Calculated properties

(100)-oriented BeZn3Se4 surface (I-42m), d_slab = 13.8 Å by HSE06 => theoretical lowest direct bandgap 1.956 eV
(010)-oriented Li2TlCl3 surface (Immm), d_slab = 12.8 Å by HISS => theoretical lowest direct bandgap 4.941 eV